Simulation summary

Compound  Symmetry  Case  Functional  Remark  Energy of substitution [eV]
AuAl  P-31m  Cd substituting for Al, 1 in 18  HSE06  doubtful: it includes the strain energy of another functional's geometry  0.93
Y3Sc2GaN6  Cm, no. 8  P incorporated on the N sublattice (next to 2 Ga, 3 Sc and 1 Y), sublattice concentration 1/18  HSE06  -  0.30
Mo3S3I  R-3, no. 148  Br incorporated on the I sublattice, sublattice concentration 1/4  HSE06  doubtful: the cell isn't fully relaxed  -0.56
ilmenite CdSnO3  -  Lu incorporated on the Sn sublattice, sublattice concentration 1/8  PBEsol  -  -2.29
Mg2LaAg  F-43m, no. 216  Au incorporated on the Mg sublattice (next to 4 Ag and 4 Mg), sublattice concentration 1/16  PET-OMat-S (machine-learned potential)  doubtful  -0.44
Ag2HgGeS4  I-42m, no. 121  P incorporated on the S sublattice, sublattice concentration 1/16  LDA  doubtful: it includes the strain energy of another functional's geometry  1.22
TlSe-type In0.5Ga0.5Te  -  Sn incorporated on the In sublattice, sublattice concentration 1/8  optPBE-vdW  doubtful: it includes the strain energy of another functional's geometry  0.68
Au2SnBi  P-6m2, no. 187  Pb incorporated on the Bi sublattice, sublattice concentration 1/8  r2SCAN+SOC  doubtful: it includes the strain energy of another functional's geometry  -0.11
Zr2NiZn3  P6_3/mmc, no. 194  Ta incorporated on the Zr sublattice, sublattice concentration 1/12  PET-OMAD-S (machine-learned potential)  -  0.77
rock-salt TaC  Fm-3m  Ir substituting for Ta, 1 in 16  r²SCAN  -  4.55
InSbSe  Cm, no. 8  Bi incorporated on the Se sublattice (site 2 of 2), sublattice concentration 1/12  PET-MAD-S 1.6 (machine-learned potential)  doubtful: it includes the strain energy of another functional's geometry  1.85
ZrTiFe2Ir2Al2  P-4m2  Ru substituting for Fe, 1 in 8  PBEsol  -  -0.59
TiSi2-type RuAl2  -  Zr incorporated on the Al sublattice, sublattice concentration 1/16  r²SCAN  -  1.91
MoRh3Al2  P4/mmm  Ni substituting for Rh (13-fold site), 1 in 12  PET-OMat-S (machine-learned potential)  -  0.79
CaCu2O3  Pmmn, no. 59  Zr incorporated on the Ca sublattice, sublattice concentration 1/8  PBEsol  -  -1.94
PdSnF6  P-31c, no. 163  Cr incorporated on the Pd sublattice, sublattice concentration 1/6  r²SCAN  -  -11.52
Zr4ZnInC2  P-6m2, no. 187  Au incorporated on the Zn sublattice, sublattice concentration 1/4  r2SCAN+SOC  -  -0.83
enargite-type Cu3SbS4  -  Bi incorporated on the S sublattice (site 3 of 3), sublattice concentration 1/16  LDA  -  1.47
CaRuRhC2  I-4m2, no. 119  Pd incorporated on the Ru sublattice, sublattice concentration 1/5  PBEsol  -  0.63
chalcopyrite ZnGeAs2  -  In incorporated on the Ge sublattice, sublattice concentration 1/10  PET-MAD-S 1.6 (machine-learned potential)  -  -0.18
YAgPd6O8  Pm-3  N substituting for O, 1 in 16  SevenNet-0 (machine-learned potential)  -  2.78
Mg3Cd2Zn3O8  Pm  Al substituting for Zn (site 3 of 3), 1 in 6  r2SCAN+SOC  doubtful: it includes the strain energy of another functional's geometry  -3.37
ordered Sc1.5Al0.5N  P6_3/mmc, no. 194  As incorporated on the N sublattice, sublattice concentration 1/16  SevenNet-l3i5 (machine-learned potential)  -  2.86
Ag6SiSO8  I41/amd  Ta substituting for Ag (5-fold site), 1 in 12  SevenNet-0+D3(BJ) (machine-learned potential)  -  -2.41